{"formula": "tetragonal Ag2 Mg1 O2 Se2 Sr2", "sg": "I4/mmm, tetragonal", "xc": "HSE06", "remark": "without LO-TO splitting", "top zone-centre optical mode [cm-1]": 493}
{"formula": "rhombohedral Nb1 Pb2 Ru3 V1", "sg": "R3m, rhombohedral", "xc": "PBEsol", "near-Fermi-level density of states (DOS, window half-width ≈ 0.2 eV) [states/eV per atom]": 0.162}
{"formula": "delafossite CuAlO2", "sg": "R-3m, rhombohedral", "case": "-1% uniaxial strain along [0001]", "xc": "HSE06", "calculated bandgap energy [eV]": 3.59}
{"formula": "monoclinic Ni3 P4 Pd1 Ti2 Zr1", "sg": "Pm, monoclinic", "case": "+3% biaxial strain in the (001) plane", "xc": "r²SCAN", "longest center-to-vertex distance in the Zr coordination polyhedron [Å]": 2.977, "out-of-plane strain ε⊥ for the (001) orientation [%]": -2.172}
{"formula": "orthorhombic Hf1 N2 Ti2", "sg": "Immm, orthorhombic", "xc": "r²SCAN", "E_form [eV/atom]": -1.68}
{"formula": "cubic Ga6 Zr1", "sg": "Fm-3m, cubic", "xc": "LDA", "calculated bandgap energy [eV]": 0.00}
{"formula": "tetragonal Mo3 Nb4 W1", "sg": "I4/mmm, tetragonal", "case": "I4/mmm order with 42% unlike pairs", "xc": "OFR2", "near-Fermi-level density of states (DOS, window half-width ≈ 0.4 eV) [states/eV per atom]": 0.720}
{"formula": "rhombohedral C3H12AlN", "sg": "R3m, rhombohedral", "case": "at 2 GPa", "xc": "r²SCAN+D3(BJ)", "volume [Å³ per atom]": 8.1}
{"formula": "MgGaSiN3", "sg": "Cc", "case": "-1% biaxial strain in the (001) plane", "xc": "HSE06", "a-axis length [Å]": 9.404, "length of lattice vector b [Å]": 5.437, "lattice parameter c [Å]": 5.010, "ρ_calc [g/cc]": 4.256, "mean distance to the closest neighbouring atom [Å]": 1.808, "shortest center-to-vertex distance in the Si coordination polyhedron [Å]": 1.705}
{"formula": "defect chalcopyrite HgIn2Te4", "xc": "r²SCAN", "E_form [eV/atom]": -0.41}
{"formula": "tetragonal Ag1 B2 Cu1 Se4", "sg": "I-4, tetragonal", "case": "+1.5% biaxial strain in the (001) plane", "xc": "LDA", "volume [Å³ per atom]": 17.4}
{"formula": "tetragonal F1 N1 S1", "sg": "P-421c, tetragonal", "xc": "evGW0@r²SCAN", "calculated minimum direct band gap [eV]": 6.495, "50th-percentile optical transition energy [eV]": 12.25}